Calculated properties

r2SCAN run on AlSc (Pm-3m), iridium diffusion by exchange with a vacancy, replacing scandium, with a scandium-site vacancy as its partner (remark: not checked against measurements; activation energies built on it missed their lab check) finished: migration energy for three-dimensional diffusion = 1.39 eV, energy of the highest solute–vacancy exchange transition state above the lowest-energy solute–vacancy pair = 1.39 eV
r2SCAN run on Ni substituting for Al at the Σ5 (310)[001] symmetric tilt grain boundary in θ-CuAl2, 1.1 solute atoms/nm² (remark: may include another fault beside the boundary) finished: nearest-neighbour Ni–Al spacing (minimum) = 2.34 Å, nearest-neighbour Ni–Cu spacing (minimum) = 2.54 Å, Bader charge q_B of the Ni impurity = -2.40 e, expansion normal to the boundary relative to the clean boundary = -0.09 Å